Computed values

Compound, System, Functional, Remark, "O 1s binding energy shift without final-state effects, relative to the O average in the defect-free film [eV]", "O 1s binding energy shift in the initial-state approximation, relative to the same atom without the defect [eV]"
"a-InGaZnO4 (low density, 5.53 g/cc)", "O atom (bonded to 1 In and 2 Ga; 3.46 Å from the defect) at an O vacancy (charge 0; the missing O was bonded to 2 In and 1 Ga; nearest metals In at 1.9 Å, In at 2.0 Å, Ga at 2.9 Å, Zn at 3.9 Å and Zn at 4.0 Å)", r²SCAN, not checked against measurements; a learned potential made the glass; with the core hole its sign may differ, 0.04, -0.10